With rev-vdW-DF2, we obtain for W3ReSe8 (Pmm2) (remark: doubtful: the average over energy may be far from the value at the Fermi level itself, and can even change the other way) a density of states within about 0.4 eV of the Fermi level of 0.214 states/eV per atom.